First-principles data

TeOSe (P21/m) by MACE-MPA-0+D3(BJ) (machine-learned potential) => average volume per atom 21.5 Å3/atom
Mo3Al8 (C2/m) by r²SCAN => average volume per atom 14.9 Å3/atom
SrLaAgSTe2 (Cmcm) by r²SCAN+D3(BJ)-ATM => average volume per atom 29.3 Å3/atom
RbLiSnCl6 (P312) by HSE => average volume per atom 30.7 Å3/atom
TaRuCu4 (F-43m) by GGA-PBEsol => average volume per atom 12.4 Å3/atom
BaIn6Ga2 (P4/mmm) by MS-B86bl => average volume per atom 26.4 Å3/atom
MgCd2Zn3S6 (P31m) by MACE-MPA-0 (machine-learned potential) => average volume per atom 22.6 Å3/atom
Au3Zn5Cu3 (Cm) by GGA-PBEsol => average volume per atom 13.9 Å3/atom